DFT-r2SCAN gives tetragonal Rh5Sc4Ca [P4/mmm] an energy width ΔE of the hyperbolic window of 0.00 eV and a mean interband ε″ (800–2500 nm) of 39.

DFT-r2SCAN gives HoPt2In [P63/mmc] an energy width ΔE of the hyperbolic window of 0.00 eV and a mean interband ε″ (800–2500 nm) of 37.

DFT-r2SCAN predicts that hexagonal Zn4Cu2Ba3 [P-6m2] has an energy width ΔE of the hyperbolic window of 0.00 eV and a mean interband ε″ (800–2500 nm) of 37.

DFT-r2SCAN predicts that tetragonal SnAgPd [P4/nmm] has an energy width ΔE of the hyperbolic window of 0.00 eV and a mean interband ε″ (800–2500 nm) of 23.

DFT-r2SCAN gives orthorhombic AgNi2La4 [Cmcm] an energy width ΔE of the hyperbolic window of 0.00 eV and a mean interband ε″ (800–2500 nm) of 50.

DFT-r2SCAN predicts that tetragonal InCu2Pd5La2 [P4/mbm] has an energy width ΔE of the hyperbolic window of 0.00 eV and a mean interband ε″ (800–2500 nm) of 35.

DFT-r2SCAN gives hexagonal Zn3Cu2Ca [P6/mmm] an energy width ΔE of the hyperbolic window of 0.00 eV and a mean interband ε″ (800–2500 nm) of 35.

DFT-r2SCAN predicts that Ba2PdPt3Al4 [P-4m2] has an energy width ΔE of the hyperbolic window of 0.00 eV and a mean interband ε″ (800–2500 nm) of 37.

DFT-r2SCAN predicts that VNi6Zn [P4/mmm] has an energy width ΔE of the hyperbolic window of 0.00 eV and a mean interband ε″ (800–2500 nm) of 69.

DFT-r2SCAN predicts that monoclinic Pd4Mg2Ca3 [C2/m] has an energy width ΔE of the hyperbolic window of 0.00 eV and a mean interband ε″ (800–2500 nm) of 25.

DFT-r2SCAN predicts that orthorhombic Zn5Ir2Sr [Immm] has an energy width ΔE of the hyperbolic window of 0.00 eV and a mean interband ε″ (800–2500 nm) of 25.

DFT-r2SCAN gives LaMg4Ni2 [Cmmm] an energy width ΔE of the hyperbolic window of 0.00 eV and a mean interband ε″ (800–2500 nm) of 44.

DFT-r2SCAN gives tetragonal InMg2La [P4/mmm] an energy width ΔE of the hyperbolic window of 0.00 eV and a mean interband ε″ (800–2500 nm) of 30.

DFT-r2SCAN predicts that tetragonal Rh2YGe2 [I4/mmm] has an energy width ΔE of the hyperbolic window of 0.00 eV and a mean interband ε″ (800–2500 nm) of 31.

DFT-r2SCAN predicts that monoclinic Zn8Ag [C2/m] has an energy width ΔE of the hyperbolic window of 0.00 eV and a mean interband ε″ (800–2500 nm) of 43.

DFT-r2SCAN gives orthorhombic AuY2Se [Cmcm] an energy width ΔE of the hyperbolic window of 0.00 eV and a mean interband ε″ (800–2500 nm) of 25.

DFT-r2SCAN gives tetragonal In4CuIr [P4/mmm] an energy width ΔE of the hyperbolic window of 0.00 eV and a mean interband ε″ (800–2500 nm) of 32.

DFT-r2SCAN gives rhombohedral Pt2ThAc [R-3m] an energy width ΔE of the hyperbolic window of 0.00 eV and a mean interband ε″ (800–2500 nm) of 20.

DFT-r2SCAN gives tetragonal Al2Ag4Mg [I4/mmm] an energy width ΔE of the hyperbolic window of 0.00 eV and a mean interband ε″ (800–2500 nm) of 27.

DFT-r2SCAN predicts that hexagonal TaHfB4 [P6/mmm] has an energy width ΔE of the hyperbolic window of 0.00 eV and a mean interband ε″ (800–2500 nm) of 25.

DFT-r2SCAN predicts that orthorhombic RhNb5Ti2 [Pbam] has an energy width ΔE of the hyperbolic window of 0.00 eV and a mean interband ε″ (800–2500 nm) of 58.

DFT-r2SCAN predicts that trigonal SnGa8In3 [P3m1] has an energy width ΔE of the hyperbolic window of 0.00 eV and a mean interband ε″ (800–2500 nm) of 112.

DFT-r2SCAN gives tetragonal Pt7MgSr2P3 [I-4m2] an energy width ΔE of the hyperbolic window of 0.00 eV and a mean interband ε″ (800–2500 nm) of 42.

DFT-r2SCAN gives monoclinic Au5Ag2Ca4 [P2/m] an energy width ΔE of the hyperbolic window of 0.00 eV and a mean interband ε″ (800–2500 nm) of 24.

DFT-r2SCAN predicts that monoclinic Au5Ni2La5 [C2/m] has an energy width ΔE of the hyperbolic window of 0.00 eV and a mean interband ε″ (800–2500 nm) of 39.

DFT-r2SCAN gives tetragonal Zn5Cu4Ni [P4/mmm] an energy width ΔE of the hyperbolic window of 0.00 eV and a mean interband ε″ (800–2500 nm) of 19.

DFT-r2SCAN gives trigonal ScYCTe [P-3m1] an energy width ΔE of the hyperbolic window of 0.06 eV and a mean interband ε″ (800–2500 nm) of 5.6.

DFT-r2SCAN predicts that rhombohedral Ni3CuSe6 [R3] has an energy width ΔE of the hyperbolic window of 0.00 eV and a mean interband ε″ (800–2500 nm) of 51.

DFT-r2SCAN predicts that Cu3Zn [I4/mmm] has an energy width ΔE of the hyperbolic window of 0.00 eV and a mean interband ε″ (800–2500 nm) of 2.5.

DFT-r2SCAN gives orthorhombic NiCo5 [Cmmm] an energy width ΔE of the hyperbolic window of 0.00 eV and a mean interband ε″ (800–2500 nm) of 35.

DFT-r2SCAN gives orthorhombic CuIr2Mg5 [Pbam] an energy width ΔE of the hyperbolic window of 0.00 eV and a mean interband ε″ (800–2500 nm) of 59.

DFT-r2SCAN predicts that tetragonal Zn4CuFe4 [I4/mmm] has an energy width ΔE of the hyperbolic window of 0.00 eV and a mean interband ε″ (800–2500 nm) of 23.